| Formula | Symmetry | Case | Functional | Remark | Result | experimental value |
|---|---|---|---|---|---|---|
| orthorhombic Ba₂TiO₃H | Immm | - | BEEF-vdW | - | density of states N(E) averaged over approximately E_F ± 0.4 eV 0.381 states/eV per atom | - |
| Nb4O5 | P42/nmc | - | DFT (PBEsol) | - | density of states N(E) averaged over approximately E_F ± 0.4 eV 0.311 states/eV per atom | - |
| tetragonal Ru₃Ni₃GeSi₅ | P4mm | - | optB86b-vdW | - | density of states N(E) averaged over approximately E_F ± 0.4 eV 0.466 states/eV per atom | - |
| tetragonal intermetallic CrWMn₂Rh₁₂ | I4/mmm | - | v2-sregTM | - | density of states N(E) averaged over approximately E_F ± 0.4 eV 0.991 states/eV per atom; spin polarization around the Fermi energy 27.24 %; largest local magnetic moment (spin contribution) 3.426 Bohr magnetons | - |
| Fe₇Mo₆ mu phase | - | - | HSE12 | - | density of states N(E) averaged over approximately E_F ± 0.4 eV 0.463 states/eV per atom; spin polarization around the Fermi energy 5.38 %; largest local magnetic moment (spin contribution) 3.143 Bohr magnetons | - |
| Ru6CuRhAl16 | C2/m | - | BEEF-vdW | - | density of states N(E) averaged over approximately E_F ± 0.4 eV 0.258 states/eV per atom | - |
| GeSc2S2Te2 | Pmm2 | at 0.5 GPa | DFT (PBEsol) | doubtful | density of states N(E) averaged over approximately E_F ± 0.4 eV 0.132 states/eV per atom | - |
| tetragonal iron cobalt aluminum silicide Fe₂Co₂Al₃Si | P4/mmm | P4/mmm-ordered, unlike-pair fraction 17% | N12 | - | density of states N(E) averaged over approximately E_F ± 0.4 eV 0.822 states/eV per atom; spin polarization around the Fermi energy -25.39 %; largest local magnetic moment (spin contribution) 0.359 Bohr magnetons | - |
| hexagonal intermetallic NpPd₃ | P6₃/mmc | - | DFT (PBEsol) | - | density of states N(E) averaged over approximately E_F ± 0.4 eV 1.903 states/eV per atom; spin polarization around the Fermi energy 93.14 %; largest local magnetic moment (spin contribution) 3.122 Bohr magnetons | NpPd3 (AuCu3 type, Pm-3m): ordered moment = 2 μB (for Np, neutron diffraction or Mössbauer) |
| orthorhombic intermetallic Ir₂Pb | Pnma | - | HSE06 hybrid DFT | - | density of states N(E) averaged over approximately E_F ± 0.4 eV 0.374 states/eV per atom | - |
| tetragonal CdPb₃S₂SeTe | I4mm | at the lattice parameters of MgPb₃S₂SeTe | DFT (PBEsol) | - | density of states N(E) averaged over approximately E_F ± 0.4 eV 0.132 states/eV per atom | - |
| tetragonal intermetallic Ni₃Au₄ | I4/mmm | collinear AFM, moments changing sign from one (110) plane to the next | DFT (PBEsol) | - | density of states N(E) averaged over approximately E_F ± 0.4 eV 1.327 states/eV per atom; largest local magnetic moment (spin contribution) 0.000 Bohr magnetons; total energy relative to the FM-initialised calculation 9.75 meV per Ni atom | - |
| tetragonal intermetallic Mo₃Co₄Ni₅ | P4/mmm | -2.25% uniaxial strain parallel to [110] | revTPSS | - | density of states N(E) averaged over approximately E_F ± 0.4 eV 1.276 states/eV per atom | - |
| monoclinic intermetallic Pd₄Al₃Ga₃ | Pc | - | r2SCAN meta-GGA | - | density of states N(E) averaged over approximately E_F ± 0.4 eV 0.238 states/eV per atom; relative energy vs. P2/c ordering 5.602 meV/atom | - |
| trigonal iron platinum fluoride FePtF₆ | P3̄1c | collinear AFM, moments changing sign from one (0001) plane to the next | DFT-LDA | - | density of states N(E) averaged over approximately E_F ± 0.4 eV 0.673 states/eV per atom; largest local magnetic moment (spin contribution) 3.702 Bohr magnetons | - |
| Ru7Ge4 | Imm2 | - | r2SCAN meta-GGA | - | density of states N(E) averaged over approximately E_F ± 0.4 eV 0.772 states/eV per atom | - |
| tetragonal mercury indium gallium selenide HgInGa₄Se₈ | P4̄2m | - | WC | - | density of states N(E) averaged over approximately E_F ± 0.4 eV 0.259 states/eV per atom | - |
| Ta7Fe6 | R-3m | - | DFT (PBEsol) | - | density of states N(E) averaged over approximately E_F ± 0.4 eV 1.073 states/eV per atom; spin polarization around the Fermi energy -12.54 %; largest local magnetic moment (spin contribution) 1.192 Bohr magnetons | - |
| VPt4 | C2/m | on the lattice of VAu4 | DFT (PBEsol) | - | density of states N(E) averaged over approximately E_F ± 0.4 eV 1.292 states/eV per atom | - |
| trigonal GeIn₄STe₆ | P3̄m1 | -2% equibiaxial strain in (0001) | WC | - | density of states N(E) averaged over approximately E_F ± 0.4 eV 0.335 states/eV per atom | - |
| trigonal MoSn₄S₈Se₂ | P3m1 | - | HSE06 hybrid DFT | - | density of states N(E) averaged over approximately E_F ± 0.4 eV 0.086 states/eV per atom | - |
| monoclinic ruthenium bismuth oxide RuBi₂O₆ | C2/m | (100) plane strained biaxially by +1.6%, remaining dimensions unchanged | r2SCAN meta-GGA | - | density of states N(E) averaged over approximately E_F ± 0.4 eV 0.317 states/eV per atom; elastic strain energy 6.321 meV/atom; direction-averaged in-plane stress σ_ip (positive for tension) 4.996 GPa | - |
| tetragonal intermetallic MnFe₅Ni₂ | I4/mmm | - | WC | - | density of states N(E) averaged over approximately E_F ± 0.4 eV 1.175 states/eV per atom; spin polarization around the Fermi energy -34.86 %; largest local magnetic moment (spin contribution) 2.675 Bohr magnetons | - |
| Co | Fm-3m | spins up-up-down-down | GW (G₀W₀@PBEsol) | - | density of states N(E) averaged over approximately E_F ± 0.4 eV 2.323 states/eV per atom | - |
| BaSr3Y2O6 | C2 | - | r2SCAN meta-GGA | - | density of states N(E) averaged over approximately E_F ± 0.4 eV 0.228 states/eV per atom | - |
| monoclinic Ag₃Cd₂AsO₆ | C2/m | strained +2.4% in shear between [010] and [100] | DFT (PBEsol) | - | density of states N(E) averaged over approximately E_F ± 0.4 eV 0.151 states/eV per atom; elastic strain energy 0.877 meV/atom; tangential stress 0.842 GPa | - |
| triclinic Mo₂Se₃Te | P1̄ | P1̄-ordered, unlike-pair fraction 46% | optB88-vdW | - | density of states N(E) averaged over approximately E_F ± 0.4 eV 0.318 states/eV per atom | - |
| orthorhombic intermetallic FeCdGa₅ | Ama2 | - | DFT (PBEsol) | - | density of states N(E) averaged over approximately E_F ± 0.4 eV 0.410 states/eV per atom | - |
| MnPd2Pt9 | P4/mmm | on the lattice of MnCo2Pt9 | AM05 | - | density of states N(E) averaged over approximately E_F ± 0.4 eV 1.258 states/eV per atom; spin polarization around the Fermi energy 12.02 %; largest local magnetic moment (spin contribution) 3.612 Bohr magnetons | - |
| tetragonal SnC₉Si₂ | P4̄m2 | - | DFT (PBEsol) | - | density of states N(E) averaged over approximately E_F ± 0.4 eV 0.096 states/eV per atom | - |
| monoclinic intermetallic Sr₂Ni₄Mg₃Zn₃ | P2/m | - | DFT (PBEsol) | - | density of states N(E) averaged over approximately E_F ± 0.4 eV 0.526 states/eV per atom; polycrystalline shear modulus in the Voigt-Reuss-Hill approximation 35.03 GPa; modulus of elasticity (Hill average) 89.65 GPa; relative energy vs. Cmmm ordering -21.27 meV/atom; Voigt-Reuss-Hill Poisson ratio ν_VRH 0.280; speed of sound (longitudinal, polycrystalline) 4.669 km s⁻¹ | - |
| trigonal vanadium zirconium sulfide V₄ZrS₁₀ | P3̄m1 | - | HSE06 hybrid DFT | - | density of states N(E) averaged over approximately E_F ± 0.4 eV 0.067 states/eV per atom; spin polarization around the Fermi energy 47.92 %; largest local magnetic moment (spin contribution) 1.233 Bohr magnetons | - |